Computed values

ZrO2 (space group Pca21), -3% uniaxial strain along [010] | DFT-PBE | strain energy E_s: 9.487 meV atom⁻¹ | uniaxial tensile stress (negative in compression): -8.303 GPa
Ge₁₅Si (space group P3m1, No. 156), biaxial ε_∥ = +1.2%, (0001) plane | Tersoff (force field) | strain energy E_s: 3.556 meV atom⁻¹ | mean in-plane stress σ_∥ (positive = tensile): 2.109 GPa
4H-carborundum (space group P6₃mc, No. 186), biaxial ε_∥ = +1.5%, (0001) plane | Vashishta (force field) | strain energy E_s: 6.282 meV atom⁻¹ | mean in-plane stress σ_∥ (positive = tensile): 6.331 GPa
MgCd₄Se₅ (space group I4̄m2, No. 119), under uniaxial strain of +1% in the [110] direction | PET-OMAD-S (machine-learned potential) | strain energy E_s: 0.213 meV atom⁻¹ | uniaxial tensile stress (negative in compression): 0.243 GPa
MoReS₄, nanosheet, biaxially strained in plane by +1% | PET-OMAD-S (machine-learned potential) | strain energy E_s: 2.183 meV atom⁻¹ | mean in-plane stress (σ_xx + σ_yy)/2 (negative in compression): 1.225 N/m
indium(II) selenide, nanosheet, biaxially strained in plane by +0.5% | DFT-PBE | strain energy E_s: 0.117 meV atom⁻¹ | mean in-plane stress (σ_xx + σ_yy)/2 (negative in compression): 0.316 N/m
WTiSi2 (space group Pm), +1.6% uniaxial strain along [100], other dimensions held | PET-MAD-S 1.6 (machine-learned potential) (remark: doubtful: it relaxed to a cell whose proportions differ from the given one's by over 8%) | strain energy E_s: 4.501 meV atom⁻¹ | uniaxial tensile stress (negative in compression): 6.093 GPa
HgTe (space group F-43m), +1.6% uniaxial strain along [001] | MACE-MPA-0+D3(BJ) (machine-learned potential) | strain energy E_s: 0.551 meV atom⁻¹ | uniaxial tensile stress (negative in compression): 0.321 GPa
ScCuS₂ (space group P3m1, No. 156), uniaxially strained by -2.4% along [0001], zero transverse strain | MACE-MPA-0 (machine-learned potential) | strain energy E_s: 5.088 meV atom⁻¹ | uniaxial tensile stress (negative in compression): -3.781 GPa
AuScSe₂ (space group P3m1, No. 156), (112̄0) biaxial strain, ε_∥ = +2.4%, ε_⊥ = 0 | PET-OMAD-S (machine-learned potential) | strain energy E_s: 4.936 meV atom⁻¹ | mean in-plane stress σ_∥ (positive = tensile): 1.286 GPa
Ag₃Cu₉Sn₄ (space group Pm, No. 6), uniaxially strained by +4.5% along [001], zero transverse strain | SevenNet-l3i5 (machine-learned potential) | strain energy E_s: 9.879 meV atom⁻¹ | uniaxial tensile stress (negative in compression): 4.152 GPa
PbSnSSe (space group R3m), +0.8% biaxial strain in the (0001) plane | PET-MAD-S 1.6 (machine-learned potential) | strain energy E_s: 0.686 meV atom⁻¹ | mean in-plane stress σ_∥ (positive = tensile): 0.514 GPa